Within r2SCAN+U+rVV10, TiV2O7 (C2/c) is found to have an enthalpy of formation of -2.56 eV per atom. Within DFT-r2SCAN, ZrCoGe (Pnma, #62) is found to have a bulk modulus of 149 GPa. Within r2SCAN+D4, Hf2N3H2 (C2/m, #12) is found to have a V/N of 9.8 Å^3/atom. Within r2SCAN+rVV10, Cs2HgInBi2 (Ibam) is found to have a calculated energy band gap of 0.00 eV. Au2As3 (C2/m, #12) was studied in DFT-r2SCAN, where its enthalpy of formation equals -0.05 eV per atom. Within DFT-r2SCAN, a neutral N vacancy in Li23Zr12N23 (P31m) (N-rich) is found to have a ΔEf of 4.24 eV. scheelite-type scandium vanadate was studied in DFT-r2SCAN, where its crystal density equals 4.25 g/cm^3, its energy relative to competing phases equals 24 meV per atom and its E_coh equals 6.46 eV per atom. Measurements on ScVO4 (I41/amd) find a density of 3600 kg/m³. Within DFT-r2SCAN, BaPd (Cmcm, #63) is found to have a weighted surface energy of the Wulff shape of 0.47 J m⁻², an area fraction of the dominant facet family in the Wulff shape of 43 %, a flatness of the minimum-surface-energy crystal shape of 1.53, a degree of elongation of the equilibrium particle shape of 1.03, a sphericity of the equilibrium crystal shape of 0.86 and a formation energy of a 5-nanometer particle of -0.456 eV per atom. Within DFT-r2SCAN, a (2-1-13)-oriented calcium metagermanate surface (R-3, #148) is found to have an IP of 5.96 eV. a (100)-oriented SrLa2O4 surface (Pnma, #62) was studied in DFT-r2SCAN, where its surface energy γ equals 0.83 J m⁻². RhPd3Si2 (P-62m, #189) was studied in DFT-r2SCAN, where its V/N equals 14.0 Å^3/atom. Neutral Vac_O in Li4Co5Ge3O16 (P2, #3) (under oxygen-rich conditions) was studied in r2SCAN+U, where its ΔEf equals 2.70 eV. a (0001)-oriented FeTa2N3 surface (P63/mmc, #194) was studied in DFT-r2SCAN, where its surface energy γ equals 1.97 J m⁻². Within band alignment (HSE06, as a correction to r2SCAN), a (111)-oriented double perovskite La2MgIrO6 surface (remark: about 1.4 eV less on a face of like energy) is found to have a HSE06 limiting barrier height from GaAs at the most stable surface of -0.07 eV. Within DFT-r2SCAN, Ag5Au4Al (P4/m, #83) is found to have a crystal density of 13.16 g/cm^3, an energy relative to competing phases of 30 meV per atom, an E_coh of 3.28 eV per atom and a DOS at EF of 0.27 per eV per atom. Within r2SCAN+rVV10, KNaBaO2 (P-3m1) is found to have a crystal density of 4.09 g/cm^3 and an E_coh of 3.88 eV per atom. Within DFT-r2SCAN, a (211)-oriented dinickel boride surface (I4/mcm, #140) is found to have an energy of hydrogen adsorption with the regularized-restored SCAN (r²SCAN) functional of -0.66 eV, a ΔE_ads(CH3) at the r²SCAN level of 0.29 eV and an E_ads(H) − E_ads(CH3) (r²SCAN) of -0.95 eV. In3Ga8CmF36 (P321, #150) was studied in DFT-r2SCAN, where its enthalpy of formation equals -2.96 eV per atom. Within r2SCAN+rVV10, K2La2Zn13 (R-3m, #166) is found to have a magnetic moment of 0.00 μ_B/atom. Within DFT-HSE06, Al2GeSiS6 (Cc) is found to have a calculated energy band gap of 3.56 eV. Within DFT-r2SCAN, Ba3Nd2Ag2O5Te2 (Cmc21, #36) is found to have a V/N of 22.6 Å^3/atom. Within HSE06 with spin-orbit coupling where it matters, at 300 K, CaGaB3O7 (Cmme, #67) is found to have a m*_DOS,e (HSE06) of 0.59 m₀. Within DFT-r2SCAN, LiSiSe2 (P-1, #2) is found to have a V/N of 23.7 Å^3/atom. The (101) surface of Ge2Se3S (I212121) was studied in band alignment in G0W0 (on r2SCAN's bands), where its ionisation potential of the most stable crystal face from one-shot GW equals 6.59 eV and its electron affinity χ at the G_0W_0 level equals 4.30 eV.